ωB97X-D3(BJ) predicts that the homogeneous gas reaction InCl3 + CH3 → InCl2 + CH3Cl (abstraction route) has a Hirshfeld charge of In in the first product of 0.52 e, a r(C–Cl) for the bond formed in the second product of 1.77 Å, a Mayer bond order (MBO) of the newly formed C–Cl bond in the second product of 0.97 and a charge on the carbon centre in the second product by Hirshfeld partitioning of -0.08 e.

ωB97X-D3(BJ) gives the homogeneous gas reaction InCl3 + SiH3 → InCl2 + SiH3Cl (abstraction route) a Hirshfeld charge of In in the first product of 0.52 e, a r(Si–Cl) for the bond formed in the second product of 2.05 Å, a Mayer bond order (MBO) of the newly formed Si–Cl bond in the second product of 1.13 and a charge on the silicon centre in the second product by Hirshfeld partitioning of 0.34 e.